Calculated properties

Compound & Space group & Functional & Bulk elastic modulus [GPa] \\
\hline
monoclinic Sc8P2As2BiSb3 & C2/m, No. 12 & PET-OMat-S (machine-learned potential) & 75 \\